Sn_Si in 3C-silicon carbide (neutral, defect concentration 1 × 10²⁰ cm⁻³) was studied in r2SCAN + T-matrix and Boltzmann transport (remark: this method missed its lab check; may not be converged in the phonon mesh), where its LTC at 300 K with a 20 nm boundary MFP equals 30.9 W/(m K), its LTC at 300 K with a 100 nm boundary MFP equals 68.2 W/(m K) and its LTC at 300 K with a 1000 nm boundary MFP equals 108 W/(m K).